Relaxed structures from a DFT study of the reaction GeCl4(g) → GeCl3* + Cl* (dissociative adsorption; GeCl3 goes to the Ge rest atom and Cl to the Ge adatom) at an adatom and the nearest rest atom (bare Ge and bare Ge) on clean Ge(111)-2×2 with adatoms

They can include metastable forms and reference structures, such as a clean host or a free molecule. Learned potentials proposed many of the starting structures, and made any amorphous part.

A slab (Cl4Ge100H12), relaxed in r2SCAN+rVV10 with the first 36 atoms held:
116
Lattice="13.8573 0 0 6.9286 12.0007 0 0 0 32.5" pbc="T T F"
H 0 0 6
H 6.929 0 6
H 3.464 2 6
H 10.393 2 6
H 6.929 4 6
H 13.857 4 6
H 3.464 6 6
H 10.393 6 6
H 6.929 8.001 6
H 13.857 8.001 6
H 10.393 10.001 6
H 17.322 10.001 6
Ge 0 0 7.54
Ge 6.929 0 7.54
Ge 3.464 2 7.54
Ge 10.393 2 7.54
Ge 6.929 4 7.54
Ge 13.857 4 7.54
Ge 3.464 6 7.54
Ge 10.393 6 7.54
Ge 6.929 8.001 7.54
Ge 13.857 8.001 7.54
Ge 10.393 10.001 7.54
Ge 17.322 10.001 7.54
Ge 2.309 0 8.357
Ge 9.238 0 8.357
Ge 5.774 2 8.357
Ge 12.703 2 8.357
Ge 2.309 4 8.357
Ge 9.238 4 8.357
Ge 5.774 6 8.357
Ge 12.703 6 8.357
Ge 9.238 8.001 8.357
Ge 16.167 8.001 8.357
Ge 5.774 10.001 8.357
Ge 12.703 10.001 8.357
Ge 2.305 0.009 10.807
Ge 5.774 2 10.76
Ge 12.711 2.001 10.807
Ge 2.305 3.993 10.808
Ge 9.233 4.009 10.807
Ge 5.783 6.001 10.808
Ge 12.702 6.001 10.76
Ge 9.234 7.993 10.808
Ge 16.162 8.009 10.807
Ge 5.774 10.001 10.76
Ge 12.711 10.001 10.807
Ge 16.162 11.994 10.807
Ge 4.631 0.02 11.596
Ge 8.061 2 11.595
Ge 4.631 3.98 11.595
Ge 11.56 4.019 11.596
Ge 14.989 6 11.596
Ge 4.63 8.02 11.596
Ge 11.56 7.98 11.595
Ge 8.061 10.001 11.595
Ge 18.488 11.98 11.595
Ge 1.155 2 11.669
Ge 8.084 6 11.67
Ge 15.012 10.001 11.669
Ge 4.66 0.074 14.047
Ge 7.997 2.001 14.046
Ge 4.661 3.926 14.046
Ge 11.589 4.073 14.046
Ge 14.926 6.002 14.047
Ge 11.59 7.927 14.046
Ge 18.517 8.075 14.046
Ge 7.997 10.003 14.046
Ge 18.519 11.927 14.045
Ge 15.011 2.002 14.145
Ge 8.083 6.002 14.144
Ge 15.011 10.002 14.145
Ge 10.392 1.997 14.475
Ge 3.464 5.998 14.476
Ge 10.392 9.998 14.476
Ge 0.004 0.007 15.001
Ge 3.457 2 15.002
Ge 6.932 4.007 15
Ge 13.86 3.995 15.002
Ge 10.386 6 15
Ge 6.931 7.996 14.999
Ge 13.861 8.008 15.002
Ge 17.314 10.001 15.001
Ge 13.86 11.995 15.001
Ge 10.39 2.018 16.866
Ge 17.311 6.019 16.866
Ge 10.391 10.024 16.866
Ge 6.845 0.15 17.504
Ge 3.628 2.012 17.504
Ge 6.84 3.864 17.499
Ge 13.773 4.15 17.504
Ge 10.558 6.012 17.5
Ge 13.769 7.866 17.503
Ge 6.844 8.151 17.499
Ge 17.485 10.012 17.503
Ge 20.698 11.866 17.503
Ge 9.291 0.102 18.028
Ge 12.593 2.007 18.032
Ge 9.287 3.921 18.022
Ge 16.22 4.102 18.03
Ge 5.666 6.007 18.018
Ge 16.216 7.92 18.036
Ge 9.291 8.101 18.016
Ge 12.594 10.008 18.032
Ge 9.287 11.921 18.036
Ge 5.773 2.005 18.753
Ge 12.702 6.006 18.753
Ge 19.629 10.007 18.753
Ge 10.384 2.014 19.459
Ge 3.476 6.006 19.46
Ge 10.384 9.996 19.46
Cl 7.082 4.279 21.332
Cl 10.081 6.01 21.33
Cl 7.081 7.741 21.333
Ge 8.082 6.01 22.05
Cl 8.084 6.009 24.168

A slab (Cl4Ge100H12), relaxed in r2SCAN+rVV10 with the first 36 atoms held:
116
Lattice="13.8573 0 0 6.9286 12.0007 0 0 0 32.5" pbc="T T F"
H 0 0 6
H 6.929 0 6
H 3.464 2 6
H 10.393 2 6
H 6.929 4 6
H 13.857 4 6
H 3.464 6 6
H 10.393 6 6
H 6.929 8.001 6
H 13.857 8.001 6
H 10.393 10.001 6
H 17.322 10.001 6
Ge 0 0 7.54
Ge 6.929 0 7.54
Ge 3.464 2 7.54
Ge 10.393 2 7.54
Ge 6.929 4 7.54
Ge 13.857 4 7.54
Ge 3.464 6 7.54
Ge 10.393 6 7.54
Ge 6.929 8.001 7.54
Ge 13.857 8.001 7.54
Ge 10.393 10.001 7.54
Ge 17.322 10.001 7.54
Ge 2.309 0 8.357
Ge 9.238 0 8.357
Ge 5.774 2 8.357
Ge 12.703 2 8.357
Ge 2.309 4 8.357
Ge 9.238 4 8.357
Ge 5.774 6 8.357
Ge 12.703 6 8.357
Ge 9.238 8.001 8.357
Ge 16.167 8.001 8.357
Ge 5.774 10.001 8.357
Ge 12.703 10.001 8.357
Ge 2.305 0.008 10.807
Ge 5.774 1.999 10.76
Ge 12.711 2.001 10.808
Ge 2.305 3.992 10.807
Ge 9.233 4.008 10.807
Ge 5.783 6 10.808
Ge 12.701 6 10.76
Ge 9.233 7.993 10.808
Ge 16.162 8.009 10.807
Ge 5.774 10.001 10.76
Ge 12.711 10.001 10.808
Ge 16.163 11.994 10.807
Ge 4.63 0.018 11.598
Ge 8.061 1.999 11.595
Ge 4.631 3.979 11.595
Ge 11.559 4.019 11.596
Ge 14.989 6 11.593
Ge 4.631 8.02 11.596
Ge 11.559 7.98 11.596
Ge 8.061 10 11.597
Ge 18.489 11.98 11.596
Ge 1.155 1.999 11.669
Ge 8.084 6 11.671
Ge 15.013 10.001 11.668
Ge 4.66 0.073 14.049
Ge 7.999 2 14.045
Ge 4.662 3.924 14.045
Ge 11.588 4.074 14.047
Ge 14.926 6.001 14.043
Ge 11.589 7.925 14.047
Ge 4.661 8.075 14.047
Ge 7.999 10.002 14.048
Ge 18.52 11.926 14.046
Ge 1.155 2 14.144
Ge 8.083 6.001 14.146
Ge 15.012 10.005 14.143
Ge 10.395 1.996 14.477
Ge 3.466 5.997 14.469
Ge 10.394 9.998 14.48
Ge 0.004 0.007 15.005
Ge 3.457 1.999 15.004
Ge 6.933 4.004 14.999
Ge 13.861 3.993 14.996
Ge 10.385 5.999 15.007
Ge 6.933 7.995 15.002
Ge 13.862 8.01 14.994
Ge 17.314 10.001 15.002
Ge 13.86 11.996 15.004
Ge 10.379 2.02 16.866
Ge 17.294 6.02 16.859
Ge 10.378 10.013 16.873
Ge 6.839 0.155 17.507
Ge 3.633 2.009 17.506
Ge 6.836 3.863 17.498
Ge 13.774 4.146 17.498
Ge 10.557 6.008 17.51
Ge 13.77 7.874 17.493
Ge 6.843 8.152 17.504
Ge 17.488 10.014 17.504
Ge 20.694 11.863 17.509
Ge 9.286 0.1 18.027
Ge 12.587 2.008 18.025
Ge 9.281 3.92 18.035
Ge 16.217 4.097 18.027
Ge 5.655 6.008 17.993
Ge 16.213 7.925 18.033
Ge 9.287 8.093 18.041
Ge 12.589 10.009 18.027
Ge 9.285 11.92 18.034
Ge 12.716 6.01 18.738
Ge 5.774 2.011 18.768
Ge 19.629 10.003 18.764
Ge 10.381 2.009 19.462
Ge 17.322 6.005 19.452
Ge 10.389 10.002 19.466
Cl 7.152 5.602 21.059
Cl 10.586 5.636 21.451
Ge 8.752 5.068 22.355
Cl 8.725 2.967 22.661
Cl 8.513 6.048 24.218

A slab (Cl4Ge100H12), relaxed in r2SCAN+rVV10 with the first 36 atoms held:
116
Lattice="13.8573 0 0 6.9286 12.0007 0 0 0 32.5" pbc="T T F"
H 0 0 6
H 6.929 0 6
H 3.464 2 6
H 10.393 2 6
H 6.929 4 6
H 13.857 4 6
H 3.464 6 6
H 10.393 6 6
H 6.929 8.001 6
H 13.857 8.001 6
H 10.393 10.001 6
H 17.322 10.001 6
Ge 0 0 7.54
Ge 6.929 0 7.54
Ge 3.464 2 7.54
Ge 10.393 2 7.54
Ge 6.929 4 7.54
Ge 13.857 4 7.54
Ge 3.464 6 7.54
Ge 10.393 6 7.54
Ge 6.929 8.001 7.54
Ge 13.857 8.001 7.54
Ge 10.393 10.001 7.54
Ge 17.322 10.001 7.54
Ge 2.309 0 8.357
Ge 9.238 0 8.357
Ge 5.774 2 8.357
Ge 12.703 2 8.357
Ge 2.309 4 8.357
Ge 9.238 4 8.357
Ge 5.774 6 8.357
Ge 12.703 6 8.357
Ge 9.238 8.001 8.357
Ge 16.167 8.001 8.357
Ge 5.774 10.001 8.357
Ge 12.703 10.001 8.357
Ge 2.304 0.008 10.807
Ge 5.774 2 10.759
Ge 12.709 2.001 10.808
Ge 9.235 4.01 10.807
Ge 16.161 3.994 10.807
Ge 5.783 6.002 10.807
Ge 12.703 6.001 10.761
Ge 9.235 7.995 10.808
Ge 16.163 8.007 10.807
Ge 5.774 10.001 10.76
Ge 12.712 10 10.807
Ge 16.163 11.993 10.807
Ge 4.63 0.019 11.592
Ge 8.062 2 11.591
Ge 4.631 3.981 11.591
Ge 11.56 4.02 11.599
Ge 14.989 6 11.599
Ge 4.631 8.021 11.598
Ge 11.56 7.979 11.599
Ge 8.06 10 11.598
Ge 18.489 11.98 11.598
Ge 15.01 2 11.667
Ge 8.085 6.003 11.667
Ge 15.014 9.998 11.667
Ge 4.657 0.069 14.04
Ge 8.002 2.001 14.039
Ge 4.659 3.931 14.039
Ge 18.52 11.926 14.05
Ge 15.007 2.002 14.14
Ge 11.59 4.074 14.052
Ge 8.085 6.006 14.14
Ge 14.925 6.003 14.051
Ge 11.59 7.925 14.051
Ge 18.517 8.076 14.051
Ge 7.995 10.001 14.05
Ge 15.014 9.998 14.14
Ge 10.395 1.997 14.48
Ge 3.464 6 14.48
Ge 10.391 9.996 14.48
Ge 0.005 0.007 15.009
Ge 3.456 2 14.981
Ge 6.933 4.008 14.981
Ge 13.862 3.995 15.01
Ge 10.385 5.999 15.01
Ge 6.931 7.993 15.008
Ge 13.86 8.009 15.01
Ge 17.313 10.002 15.009
Ge 13.86 11.994 14.981
Ge 10.419 2.023 16.869
Ge 17.299 6.044 16.869
Ge 10.377 9.994 16.869
Ge 6.907 0.043 17.48
Ge 3.506 2.011 17.48
Ge 6.902 3.971 17.479
Ge 13.761 4.154 17.516
Ge 10.567 6.019 17.515
Ge 13.772 7.852 17.515
Ge 6.848 8.163 17.513
Ge 17.495 10.002 17.513
Ge 20.686 11.861 17.513
Ge 9.329 0.104 18.041
Ge 16.204 4.133 18.046
Ge 5.645 6.038 18.043
Ge 12.575 9.977 18.047
Ge 9.271 11.887 18.049
Ge 12.6 2.007 18.055
Ge 9.323 3.917 18.052
Ge 16.213 7.925 18.059
Ge 9.289 8.096 18.052
Ge 5.773 2.005 18.391
Ge 12.702 6.005 18.78
Ge 19.631 10.005 18.778
Ge 10.382 2.002 19.487
Ge 3.47 5.999 19.488
Ge 10.393 10.014 19.487
Cl 6.923 0.046 20.904
Cl 3.503 2.008 20.91
Ge 5.773 2.008 20.949
Cl 6.886 3.985 20.91
Cl 5.777 1.998 23.144
